Q: What does LAK on r2SCAN geometries give for an O atom (bonded to 3 In and 1 Ga; 3.23 Å from the defect) at an O vacancy holding two H (charge 0; as two H on metals; the missing O was bonded to 2 In and 1 Ga; nearest metals Ga at 1.9 Å, In at 2.0 Å, In at 2.1 Å, In at 3.4 Å and In at 3.8 Å) in amorphous In-Ga oxide (In:Ga = 2:1) (remark: such values missed their lab check; a learned potential made the glass; the structure isn't a minimum in HSE06; includes a lasting rearrangement of the glass)?
A: The quadrupole coupling C_Q of ¹⁷O is 1.34 MHz.

Q: What does DD-RSH-CAM give for a C atom occupying a Zr lattice site in ordered Hf0.5Zr0.5O2 [P2_1, #4] (alloy with ordered site occupancies) (remark: the carriers may be the host's own; a charge may not be stable; a further charge may be stable)?
A: The highest stable charge is 3 e.

Q: What does TASK on r2SCAN geometries give for Zn-doped SiGe (F-43m, 3.7×10²⁰ cm⁻³, 1.56% of Ge sites substituted) (periodically doped ordered alloy, neutral impurities, r2SCAN cell parameters from before doping, excluding SOC) (remark: the same calculation in HSE06 missed its lab check)?
A: The optical effective mass (undoped host with as many holes in rigid bands) is 0.293 m_e and the unscreened plasma energy (undoped host with as many holes in rigid bands) is 1.86 eV.

Q: What does r2SCAN give for an In atom (bonded to 5 O at 2.07 to 2.23 Å) in amorphous indium gallium zinc oxide with an atomic ratio of In:Ga:Zn = 3:2:1 (pristine structure from quench run 3) (remark: such values missed their lab check, which had only other elements; a learned potential made the glass)?
A: The quadrupole coupling C_Q of ¹¹⁵In is 264 MHz and the field-gradient asymmetry η is 0.71.

Q: What does HSE06 ΔSCF on r2SCAN+rVV10 geometries give for an O atom (in C4H10AlO3; bonded to H and O; donating an H bond to O) of the adsorbed product of the step O-AlEt2* + O3 → O-AlEt(CH2CH2-OOOH)* (earlier: AlEt3 monomer binds at O-H and loses Et as C2H6) on SiO2(101) (α-cristobalite, single SiOH: 4.9 nm⁻²) (at a coverage of 0.61/nm²) (remark: its lab check passed, but had no case like this; the product may have lower forms; less sure, as electrons probably drifted into a level that the hole pulls down)?
A: The core-level O 1s binding energy (from the vacuum level of the adsorbate-free surface, calibrated to one measured line) is 539.10 eV and the core-level O 1s binding-energy shift (relative to the substrate's own line) is 1.15 eV.

Q: What does DD-PBE0 on HSE06 geometries give for a Nb atom occupying a Zr lattice site adjacent to an interstitial F atom in baddeleyite (zirconium dioxide) (charge -1, spin 1/2, about C1 symmetry, nucleus: Zr with 7 O at 2.06 to 2.24 Å, 3.42 Å from the atom with the most spin) (remark: not checked against measurements)?
A: The quadrupole coupling eQVzz/h of ⁹¹Zr is -25.9 MHz.

Q: What does rev-vdW-DF2 give for CH3OH* → CH3O* + H* on Mo(110) already carrying 1.8 × 10¹⁴ CH2CHCHCH2/cm² (supercell area of 1.12 nm²) (remark: this method missed its lab check on clean surfaces' barriers; the layer has a lower arrangement that the search missed)?
A: The activation barrier from the adsorbed reactant is 0.08 eV, the reverse activation barrier from the separately adsorbed products is 1.75 eV and the energy of the transition state less that on the clean surface, both relative to the gas is -0.05 eV.

Task: estimate the RPBE on r2SCAN geometries result for interstitial Pt in amorphous Ti42Si8N50 (atom relaxed after insertion at the largest voids, unweighted mean over sites) (remark: the same calculation in r2SCAN missed its lab check; a learned potential made the glass; the glass settled further at some sites; single hops understate the barrier to diffusion).
Answer: barrier of the easiest single hop 1.75 eV and solution energy at the easiest hop's saddle (against bulk Pt) 1.44 eV